First-principles data

rev-vdW-DF2 run on surface reaction WO2Cl2(ads) + Si(CH3)3(ads) → WO2Cl(ads) + SiCl(CH3)3(ads) on W(110) (remark: an earlier saddle may be higher) finished: dTS(W-Cl), breaking bond = 3.29 Å, Cl-Si bond length in the transition state (forming bond) = 2.53 Å, abs(ν_imag) at the TS, rigid slab = 172 cm-1, Bader charge on the adsorbate in the transition state (net) = -1.40 e, ZPE correction to the forward barrier = 0.02 eV
rev-vdW-DF2 run on WOCl4* → WOCl3* + Cl* over Si-terminated tetragonal WSi2(112) in the presence of 3.2 N(CH3)2 per nm², slab area 1.24 × 10⁻¹⁴ cm² per cell (remark: the layer rearranges into a higher form than its reference, and a lower one may exist) finished: dTS(W-Cl), breaking bond = 3.97 Å, abs(ν_imag) at the TS, rigid slab = 48 cm-1, Bader charge on the adsorbate in the transition state (net) = -1.75 e, ZPE correction to the forward barrier = -0.01 eV